Computed values

Compound & Space group & System & Theory & Remark & Result \\
\hline
Sn3Ge4Se2Te5 & Cm & neutral Va(Ge) defect (site 1 of 4), 42-atom cell, from the pure elements & DFT (LDA) & doubtful: it includes the strain energy of another functional's geometry & formation energy 0.63 eV \\
Ag5SF4 & I4/m & - & SevenNet-0 (machine-learned potential) & without LO-TO splitting & ω_max(Γ) 245 1/cm \\
Ti4Mo3 & R-3m & - & HSEsol & - & N(E) within ~0.2 eV of EF 0.975 states/eV per atom \\
Pt2NiAg & - & (11-20)-oriented film, about 8 Å thick, with Zn for the outermost Ag & HSE12 & doubtful: the cells may be in different spin or electronic states, so their differences needn't come from the stated change & magnetic moment per atom 0.46 Bohr magnetons per atom \\
CsNaPH & P3m1 & Mg substituting for Na, 1 in 9 & DFT (r2SCAN) & doubtful: the result may have an error that comes from the set-up or the analysis & largest single-site spin moment (m_max) 0.116 Bohr magnetons \\
Hf2ZrNbN4 & P-6m2 & Pb(Zr) defect, 1 in 4 & DFT (PBEsol) & - & N(E) within ~0.4 eV of EF 0.352 states/eV per atom \\
Ta2Nb9 & C2/m & - & PET-OMat-S (machine-learned potential) & - & min. optical phonon freq. at Γ (imag. as negative) 86.19 1/cm \\
Pb5SSe4 & I4/m & (110) surface, 13.6 Å film & DFT (PBEsol) & - & surface energy 0.35 J m⁻² \\
In3Ga2As4Sb & Cm & - & DFT (PBEsol) & - & enthalpy of formation -0.20 eV per atom \\
Zr5CSb3 & P6_3/mcm & Na(Zr) defect (17-fold site), 1 in 20 & mBEEF & doubtful: it includes the strain energy of another functional's geometry & substitutional energy 1.86 eV \\
Ta5TiC5Si & Cm & O(C) defect (site 4 of 5), 6.67% O & hybrid DFT (HSE06) & - & N(E) within ~0.4 eV of EF 0.291 states/eV per atom \\
TiNi3Al6 & Amm2 & - & AM05 & doubtful: it includes the strain energy of another functional's geometry & enthalpy of formation -0.42 eV per atom \\
HfRh6Ge3P & P-6m2 & As substituting for Ge, 1 in 9 & DFT (PBEsol) & - & substitutional energy 0.24 eV \\
BrCl & Cmcm & neutral H(i) defect, 32-atom cell & r²SCAN+D3(BJ) & - & largest displacement magnitude among host-lattice atoms 0.418 Å \\
InAl2PSb2 & P3m1 & (11-20) surface, 10.7 Å film & r²SCAN+SOC & doubtful: it includes the strain energy of another functional's geometry & surface energy 0.45 J m⁻² \\
4H-AgI & P6_3mc & nanosheet, 2 layers & HSE06+D3 & - & average electron effective mass 0.31 m0 \\
Y5Pt2Ag & I4/mcm & neutral Y(Ag) defect, 32-atom cell, from the pure elements & r²SCAN+SOC & - & formation energy 1.77 eV \\
BaAu2SiSe4 & I222 & - & hybrid DFT (HSE06) & - & calculated band gap Eg 1.65 eV \\
Sc2CS & P6_3/mmc & (11-20) surface, 6.8 Å film & DFT (PBEsol) & - & IP 3.99 eV \\
Sc3HfAl8 & Cm & neutral Va(Al) defect (site 2 of 4), 36-atom cell, from the pure elements & DFT (r2SCAN) & - & formation energy 2.27 eV \\
chalcopyrite In0.5Ga0.5Sb & - & Al(In) defect, 1 in 8 & hybrid DFT (HSE06) & doubtful: it includes the strain energy of another functional's geometry & substitutional energy -0.07 eV \\
ordered FrBr0.4I0.6 & C2/m & (110) surface, 10.1 Å film & HSE12 & - & E_vac − E_CBM 1.47 eV \\
thortveitite-type Sc2Ge2O7 & C2/m & (110) surface, 5.1 Å film & TM & - & IP 7.11 eV \\
alpha-MgAgSb & - & Te(Sb) defect, 1 in 8 & HISS & - & N(E) within ~0.4 eV of EF 0.132 states/eV per atom \\
Zn8S6TeSe & Pm & - & SevenNet-0 (machine-learned potential) & - & enthalpy of formation -0.73 eV per atom \\
TaRu2Ge & I4/mmm & - & PET-OMAD-S (machine-learned potential) & - & Hill-averaged shear modulus GH 88.79 GPa; Young's modulus E in the Hill approximation 237.8 GPa; single-crystal elastic constant C11 324.8 GPa; single-crystal elastic constant C12 234.3 GPa; single-crystal elastic constant C13 183.3 GPa; single-crystal elastic constant C33 370.6 GPa \\
TiRh5Ga4 & P4/mmm & (110) surface, 8.3 Å film & hybrid DFT (HSE06) & - & calculated band gap Eg 0.00 eV \\
OsO2Cl2 & I4/mmm & nanosheet, 3 layers & DFT (LDA) & doubtful & N(E) within ~0.2 eV of EF 0.994 states/eV per atom; largest single-site spin moment (m_max) 0.000 Bohr magnetons \\
LiFeSnPbO6 & R3 & - & DFT (PBEsol) & doubtful: the cell and its end members may not have kept one structure & alloy formation enthalpy from the R3 parent compounds LiFePb2O6 and LiFeSn2O6 -18.56 meV atom⁻¹ \\
Ba3AuAg3 & - & (100)-oriented film, about 11 Å thick (on the ordered crystal's own axes), with Cu for the outermost Ag & HISS+SOC & - & calculated band gap Eg 0.00 eV \\
MgPdGa & Pnma & (100) surface, 8.7 Å film & DFT (LDA) & - & N(E) within ~0.2 eV of EF 0.444 states/eV per atom \\
Hf2FeCo3Ni3 & P1 & - & OFR2 & doubtful: it includes the strain energy of another functional's geometry & enthalpy of formation -0.31 eV per atom \\